{"formula": "Be17 Ca12 O29", "sg": "F-43m, #216", "xc": "HSE", "calculated Eg [eV]": 5.05}
{"formula": "Al1 Ge2 Sb1", "sg": "I-42d, #122", "xc": "HSE", "calculated Eg [eV]": 0.81}
{"formula": "Fe1 O5 Ti2", "sg": "Cmcm, #63", "xc": "r²SCAN+U", "enthalpy of formation [eV atom⁻¹]": -2.86}
{"formula": "Ti4InAlN2", "sg": "P-3m1", "xc": "r²SCAN", "total magnetic moment per atom [μB/atom]": 0.00}
{"formula": "3R-TaS2", "sg": "R3m, #160", "xc": "vdW-DF-cx", "mass density [g/cm³]": 7.14, "energy above the convex hull of competing phases [meV atom⁻¹]": 0, "N(EF) [per eV per atom]": 0.78, "expt.": "TaS2 (2s, P63/mmc): density = 6.93 g/cm³ (x-ray)"}
{"formula": "PbIn2Te2Se2", "sg": "Cccm", "case": "(001) surface", "xc": "r²SCAN+rVV10", "surface energy per unit area [J/m²]": 0.28}
{"formula": "Hg1 Mg1 Se2", "sg": "I-42d, #122", "xc": "r²SCANh", "enthalpy of formation [eV atom⁻¹]": -0.89}
{"formula": "Ag1 Co1 F6", "sg": "P-1, #2", "xc": "Boltzmann equation in r²SCAN+U", "remark": "without scattering by spins", "maximum-to-minimum directional phonon thermal conductivity ratio at room temperature from r²SCAN+U": 3.31, "smallest principal value of the r2SCAN+U lattice thermal conductivity tensor at room temperature [W/(m K)]": 1.71, "orientation-averaged phonon thermal conductivity at room temperature from r²SCAN+U Boltzmann transport calculations [W/(m K)]": 3.86}
{"formula": "In6 K1 Pt1", "sg": "P4/mmm, #123", "case": "(111) facet", "xc": "r²SCAN", "work function [eV]": 3.44}
{"formula": "Cu1 V2", "sg": "P2_1/m, #11", "xc": "r²SCAN", "largest atomic magnetic moment [Bohr magnetons]": 1.02, "net magnetization [T]": 0.00, "magnitude of the spin polarization at the Fermi level [%]": 0.00, "E(lowest non-FM order) − E(FM) [meV per magnetic atom]": -38}
{"formula": "Sb1 Se3 Y4", "sg": "I4/mmm, #139", "xc": "GGA-PBEsol", "mass density [g/cm³]": 6.04, "energy above the convex hull of competing phases [meV atom⁻¹]": 19, "N(EF) [per eV per atom]": 0.46}
{"formula": "Al2 S6 Zn3", "sg": "R3, #146", "xc": "r²SCAN", "lattice thermal conductivity along the a axis at room temperature from the Boltzmann transport equation with r2SCAN [W/(m K)]": 11.55, "lattice thermal conductivity along the b axis at room temperature (BTE, r2SCAN) [W/(m K)]": 11.55, "lattice contribution to the c-axis thermal conductivity at room temperature from Boltzmann transport theory at the r2SCAN level [W/(m K)]": 10.70, "r2SCAN BTE mean free path Λ50 at 50% thermal conductivity accumulation at room temperature [nm]": 232.7, "κL (avg., isotopically pure, 300 K, r2SCAN-BTE) [W/(m K)]": 11.51, "four-phonon scattering fraction for heat-carrying modes at room temperature from the Boltzmann transport equation with r2SCAN [%]": 8.4}
{"formula": "As4 S3 Se3", "sg": "Pmc2_1, #26", "xc": "r²SCAN", "calculated Kane energy parameter of the lowest vertical band-to-band transition [eV]": 0.62}
{"formula": "SrAg2SiS4", "sg": "I-42m", "xc": "r²SCAN", "enthalpy of formation [eV atom⁻¹]": -1.02}
{"formula": "Ge3 O8 Sr2", "sg": "P-1, #2", "xc": "r²SCAN+rVV10", "mass density [g/cm³]": 5.22, "atomisation energy per atom [eV atom⁻¹]": 5.39}
{"formula": "Fe12 P7 Tb2", "sg": "Pm, #6", "xc": "r²SCAN", "remark": "4f moments left out; the magnetic order is undecided", "total magnetic moment per atom [μB/atom]": 0.20}